Crystal; Symmetry; Case; Functional; Remark; Result
Cl on O's site in amorphous Ga-Zn oxide (Ga:Zn = 1:1); -; at an O site originally bonded to Ga at 1.84 Å, Ga at 1.86 Å, Zn at 1.94 Å, Fermi level at the conduction band minimum, against ½Cl2 and ½O2; HISS; "a learned potential made the glass; not checked against measurements; one site in one model"; formation energy (charge +1) 2.95 eV
orthorhombic GeAsSe; #52; interstitial C (C_{i}); DD-RSH-CAM; "a lower state may be missing; a further charge may be stable; this method missed its lab check"; "highest stable charge 1 e; lowest stable charge -2 e"
beta-WB; Cmcm; -; r2SCAN + Boltzmann transport; this method missed its lab check; "electron mean free path at 295 K, as ρλ over the phonon-limited resistivity (along a) 5.47 nm; electron mean free path at 295 K, as ρλ over the phonon-limited resistivity (along b) 6.29 nm; electron mean free path at 295 K, as ρλ over the phonon-limited resistivity (along c) 5.10 nm; current-weighted electron mean free path at 295 K (along a) 5.95 nm; current-weighted electron mean free path at 295 K (along b) 6.97 nm; current-weighted electron mean free path at 295 K (along c) 6.05 nm"
interstitial C at the asymmetric 40.5° grain boundary (5 -14 3)/(-5 -13 6) (Σ23) in bcc Mo; -; site ranked 3 of 82 from the most stable by a learned potential, 0.66 solute atoms per nm²; LAK + Landauer transport; the same calculation in r2SCAN missed its lab check on pure metals' clean boundaries; "specific resistance added to the clean boundary's 0.041 fΩ m²; specific resistance 1.02 fΩ m²; mean electron reflection probability (incident from the (5 -14 3) grain) 54.7 %; mean electron reflection probability (incident from the (-5 -13 6) grain) 54.0 %; Landauer conductance per area 0.5350 ×10¹⁵ S/m²"